Within EV93, Se2O in C2 is found to have a median optical transition energy of 3.634 eV.
A (010) slab of LaPTe (thickness t ≈ 8 Å (ordered-cell indices), S substitution at the outermost Te sites) was studied in HISS+SOC, where its conduction band minimum below the vacuum level equals 3.79 eV.
Within r²SCAN, ordered CoSi1.5Ge0.5 in Pn-3m is found to have a bulk modulus B0 of 187 GPa.
Within r²SCAN, a neutral native sulfur interstitial in ZrMoS4 in P-3m1 (48-atom supercell, elemental reference states) (remark: doubtful: it includes the strain energy of another functional's geometry) is found to have an energy of formation of 1.89 eV.
Within r²SCAN, a neutral vacant sodium site in Na4TcO5 in I4 (30-atom supercell, elemental reference states) is found to have an energy of formation of 1.71 eV.
The (001) surface of SbP5 in P21/m (5.4 Å film) was studied in SevenNet-l3i5 (machine-learned potential), where its surface energy σ equals 0.19 J m⁻².
LiRuO3 in R-3c was studied in PBEsol+DMFT, where its theoretical E_gap equals 0.00 eV.
Within DD-RSH-CAM, wurtz-stannite copper zinc silicon sulfide is found to have a theoretical largest spacing between adjacent energy levels near the Fermi level of 3.268 eV and a theoretical HOMO-LUMO energy gap ΔEHL of 3.268 eV. Measurements on Cu2ZnSiS4 (Pmn21) find a band gap of 3.04 eV (orthorhombic, wurtzite-derived).